Q: What does r2SCAN give for a Mn<sub>Hf</sub> center in AlB2-type HfB<sub>2</sub> [No. 191] (1 in 8)?
A: The mean density of states in a window of roughly ±0.4 eV centred on E<sub>F</sub> is 0.109 states/eV per atom, the total spin magnetic moment of the cell is 3.418 Bohr magnetons and the largest local spin magnetic moment μ<sub>spin</sub> is 3.621 Bohr magnetons.